Calculated properties

CuZnGe2O6 (R3), lattice fixed to that of CuZnSn2O6 / PBE / spin polarization ratio near the Fermi energy: -96.82 %
V3S4Se2 (P-3m1), +1.5% uniaxial strain along [11-20], other dimensions held / PBE+D2 / spin polarization ratio near the Fermi energy: 0.66 % / maximum local spin moment: 0.279 μB
LaPrZn6Si4 (P6/mmm) / PBEsol / spin polarization ratio near the Fermi energy: 47.96 % / maximum local spin moment: 2.077 μB
Pb2TiMoO6 (Fm-3m), lattice fixed to that of Ba2TiMoO6 / PBEsol (remark: doubtful) / spin polarization ratio near the Fermi energy: 12.94 % / maximum local spin moment: 0.302 μB
Co4B3 (C2/c), pressurized to 5 GPa / PBEsol / spin polarization ratio near the Fermi energy: -17.02 % / maximum local spin moment: 0.215 μB
Ba2RuNbO6 (P4/mmm) / PBE (remark: doubtful) / spin polarization ratio near the Fermi energy: -38.63 %
Fe3CoNi (R3m), at 1.5 GPa / PBEsol / spin polarization ratio near the Fermi energy: 6.17 % / maximum local spin moment: 2.172 μB
RePtNiGa (F-43m), lattice fixed to that of MnPtNiGa / PBE (remark: doubtful) / spin polarization ratio near the Fermi energy: 12.07 %
WTi3O8 (C2/m), +1% biaxial strain in the (001) plane / PBEsol (remark: doubtful: the run may have ended in a false, metastable or unconverged electronic or spin state) / spin polarization ratio near the Fermi energy: 11.51 % / maximum local spin moment: 0.144 μB
FeCoNi2 (Pmmm) / PBEsol / spin polarization ratio near the Fermi energy: -64.08 % / maximum local spin moment: 2.617 μB
Co3Te4 (Fd-3m) / PW91 (remark: doubtful) / spin polarization ratio near the Fermi energy: -10.47 % / maximum local spin moment: 0.329 μB
Ba2CuWO6 (Fm-3m), sheared by +2.4% between the [110] and [001] axes / PBEsol / spin polarization ratio near the Fermi energy: -86.37 % / τ: 1.942 GPa
NiCrS2Br2, ultrathin sheet / optB86b-vdW (remark: doubtful) / spin polarization ratio near the Fermi energy: -40.41 %
Ru8SiGe3 (P-6m2) / r2SCAN / spin polarization ratio near the Fermi energy: -38.99 % / maximum local spin moment: 1.387 μB
Fe2IrPd2Ni3 (Pmm2) / PBE / spin polarization ratio near the Fermi energy: -40.19 % / maximum local spin moment: 3.098 μB
BaNdV2O5 (P4/mmm) / PBEsol (remark: doubtful: the cells may be in different spin or electronic states, so their differences needn't come from the stated change) / spin polarization ratio near the Fermi energy: 60.13 %
thiospinel CuV2S4, -3% (110) biaxial strain, out-of-plane dimension fixed / PBEsol (remark: doubtful) / spin polarization ratio near the Fermi energy: 6.76 % / maximum local spin moment: 0.878 μB / E_strained − E_unstrained: 2.767 meV per atom / direction-averaged in-plane stress σip (positive for tension): -6.257 GPa
Cu2CdSnO4 (P-3m1), (0001) biaxial strain, ε = +2.4% / PBEsol / spin polarization ratio near the Fermi energy: -37.52 % / maximum local spin moment: 0.179 μB / E_strained − E_unstrained: 5.632 meV per atom / direction-averaged in-plane stress σip (positive for tension): 2.708 GPa
cubic SrRuO3 (Pm-3m) / PBEsol / spin polarization ratio near the Fermi energy: 9.15 % / total-energy difference E − E_I4/mcm: 24.68 meV per atom
Bi2RuFeO6 (R3), +3% (0001) biaxial strain, out-of-plane dimension fixed / PBEsol (remark: doubtful) / spin polarization ratio near the Fermi energy: 22.36 % / E_strained − E_unstrained: 24.38 meV per atom
BiVS4 (P2/m), +1.5% uniaxial strain along [010] / PBE+D3(BJ) (remark: doubtful) / spin polarization ratio near the Fermi energy: 37.98 %
MnAuAl4 (I422) / optB88-vdW (remark: doubtful) / spin polarization ratio near the Fermi energy: 6.94 %
magnetite (Fe3O4) (Fd-3m), +1.6% biaxial strain in the (001) plane / PBE (remark: doubtful: the average over energy may be far from the value at the Fermi level itself, and can even change the other way) / spin polarization ratio near the Fermi energy: -70.40 %
Hf2Nb2CrN5 (R3m), (0001) biaxial strain, ε = -1.5% / PBEsol (remark: doubtful) / spin polarization ratio near the Fermi energy: -8.61 %